Simulation summary

Calculations on the (33-1) facet of monoclinic Zn3TeSe2 in Cc (top layer Zn, then Zn2TeSe2, from the bulk band edges) with r2SCAN+rVV10 yield an electron affinity χ of 3.92 eV. With HSE06, we obtain for the (111) facet of FeSi-type ruthenium monosilicide in P213 (top layer half a plane of Ru, then Si, from the bulk band edges) an electron affinity χ of 4.27 eV. With HSE06, we obtain for the (001) facet of monoclinic Sr2Sn(OH)8 in P21/c (top layer half a plane of O4H2, then 2 H, from the bulk band edges) an electron affinity χ of 1.53 eV. With r2SCAN, we obtain for the (100) facet of tetragonal CuIn2PS2 in I-4m2 (top layer CuIn2PS2, then CuIn2PS2, from the bulk band edges) an electron affinity χ of 4.70 eV. With r2SCAN+rVV10, we obtain for the (010) surface of C5H9CdClN2S3 in P-1 (ending in S over C, H, H and H, from the bulk band edges) an electron affinity χ of 2.72 eV. Calculations on the (20-1) facet of monoclinic CoC2O4·2H2O (top layer 2 H, then O, from the bulk band edges) with r2SCAN+U+rVV10 yield an electron affinity χ of 2.48 eV. Calculations on the (001) facet of monoclinic Ba3In2P4 in C2/c (top layer half a plane of Ba, then In, from the bulk band edges) with r2SCAN+rVV10 yield an electron affinity χ of 2.05 eV. Calculations on the (10-10) facet of hexagonal S-FAP in P63/m (top layer SrO2, then Sr2O, from the bulk band edges) with r2SCAN yield an electron affinity χ of 0.03 eV. Calculations on the (021) facet of monoclinic BaRh2Si9 in C2/c (top layer Si, then BaRh, from the bulk band edges) with HSE06 yield an electron affinity χ of 3.76 eV. Calculations on the (110) facet of tetragonal Ag2InAlSe4 in I-4 (top layer AgAlSe2, then Se, from the bulk band edges) with HSE06 yield an electron affinity χ of 4.64 eV. With HSE06, we obtain for the (110) facet of orthorhombic copper(I) dicyanamide in Cmcm (top layer N, then 2 C, from the bulk band edges) an electron affinity χ of 3.16 eV. Calculations on the (100) facet of monoclinic BaUTiO6 in P21/c (top layer Ba, then O, from the bulk band edges) with r2SCAN yield an electron affinity χ of 1.66 eV. With HSE06, we obtain for the (10-10) facet of rhombohedral Li4TaNb3O12 in R3 (top layer 4 O, then Li4TaNb3O4, from the bulk band edges) an electron affinity χ of 4.07 eV. Calculations on the (001) facet of orthorhombic Ba2CuO3 in Immm (top layer BaO, then CuO, from the bulk band edges) with r2SCAN yield an electron affinity χ of 1.10 eV. Calculations on the (010) facet of monoclinic C12H10MgO5S in C2/c (top layer 2 H, then C2H2, from the bulk band edges) with HSE06 yield an electron affinity χ of 1.20 eV. Calculations on the (1-10) surface of C14H18Cu2N2O14 in P-1 (ending in O (out of CO) over H (out of 3 H), half a plane of H, half a plane of O, half a plane of C, half a plane of O, half a plane of H, 2 H (out of 3 H), CO, C (out of CO) and C2H2, from the bulk band edges) with HSE06 yield an electron affinity χ of 4.31 eV. With HSE06, we obtain for the (110) facet of monoclinic CoGa2F9 in C2/m (top layer half a plane of F, then GaF, from the bulk band edges) an electron affinity χ of 8.14 eV. Calculations on the (10-3) surface of BaY2Si2O7F2 in P-1 (ending in half a plane of O over half a plane of O and F, from the bulk band edges) with r2SCAN yield an electron affinity χ of 1.47 eV. With r2SCAN+rVV10, we obtain for the (011) facet of triclinic C6H12Ga4O18P6 in P-1 (top layer half a plane of O, then O, P, H, GaHO, half a plane of O and C, from the bulk band edges) an electron affinity χ of 5.03 eV. With HSE06, we obtain for the (110) facet of tetragonal MgCdGe2As4 in I-4 (top layer As, then CdGe, from the bulk band edges) an electron affinity χ of 4.26 eV. With r2SCAN, we obtain for the (100) surface of Si(CN2)2 in Pn-3m (ending in half a plane of Si over 2 N, from the bulk band edges) an electron affinity χ of 2.89 eV. With HSE06, we obtain for the (100) facet of monoclinic manganese(IV) sulfate in C2/m (top layer O, then S, O and 2 O, from the bulk band edges) an electron affinity χ of 7.48 eV. With r2SCAN+rVV10, we obtain for the (001) facet of monoclinic Bi3AsSe3 in P21/m (top layer BiSe, then Se, from the bulk band edges) an electron affinity χ of 4.44 eV. With r2SCAN, we obtain for the (110) facet of cubic Y3ScO6 in Ia-3 (top layer YO2, then Sc2O2, from the bulk band edges) an electron affinity χ of 1.38 eV. Calculations on the (110) facet of loellingite iron diarsenide (top layer As, then As and 2 Fe, from the bulk band edges) with r2SCAN yield an electron affinity χ of 4.66 eV. Calculations on the (110) facet of chalcocyanite (copper(II) sulfate) (top layer O, then 2 O, from the bulk band edges) with r2SCAN yield an electron affinity χ of 6.70 eV. Calculations on the (110) facet of tetragonal Ba3TiS5 in I4/mcm (top layer Ba, then 2 S, from the bulk band edges) with r2SCAN+rVV10 yield an electron affinity χ of 2.80 eV. Calculations on the (001) facet of α-yttrium sulfide fluoride (top layer S, then Y, from the bulk band edges) with r2SCAN yield an electron affinity χ of 5.13 eV. With r2SCAN, we obtain for the (130) surface of MgAl2O4 in Cmcm (ending in MgO over 2 O, from the bulk band edges) an electron affinity χ of -0.31 eV. With r2SCAN, we obtain for the (311) facet of monoclinic Nd2HgO4 in C2/m (top layer NdO, then O, from the bulk band edges) (remark: 4f levels left out) an electron affinity χ of 2.39 eV. With r2SCAN+rVV10, we obtain for the (11-20) surface of wurtzite CdSe in P63mc (ending in CdSe over CdSe, from the bulk band edges) an electron affinity χ of 4.86 eV. Measurements on CdSe (wurtzite, P63mc) find an electron affinity of 4.95 eV (300 K). Calculations on the (11-20) surface of wurtzite MgTe in P63mc (ending in MgTe over MgTe, from the bulk band edges) with HSE06 yield an electron affinity χ of 3.00 eV.